| crystal | space group | case | method | DOS within ~0.2 eV of EF [states/eV per atom] | elastic strain energy [meV per atom] | mean in-plane stress (negative in compression) [GPa] |
|---|---|---|---|---|---|---|
| NbW3 | Cmmm | +3% (001) biaxial strain | PW91 | 0.441 | 38.01 | 11.26 |